First-principles data

With r²SCAN+rVV10, we obtain for a free-standing (001) slab of monoclinic (P21/c) HfO2 with 6 cation layers (surface substitution 3 O → 2 N, coverage 1 per 26 Å² on each side) (remark: not checked against measurements) a change from the bulk in the spacing between cation layers 1 and 2 (counted from the surface, mean of both faces) of -7.1 %, a change from the bulk in the spacing between cation layers 2 and 3 (counted from the surface, mean of both faces) of 0.3 % and a change from the bulk in the spacing between cation layers 3 and 4 (counted from the surface, mean of both faces) of 1.1 %.